crystal & space group & theory & shear modulus [GPa] & Young's modulus [GPa] \\
\hline
Ge2 Ni5 & P63cm & r²SCAN & 49 & 136 \\